## CsRu2As2 (I4/mmm)
r2SCAN meta-GGA results
ε$_{2}$ at 3 eV excluding the intraband (Drude) term: 9.6
ε$_{2}$ at 5 eV excluding the intraband (Drude) term: 4.1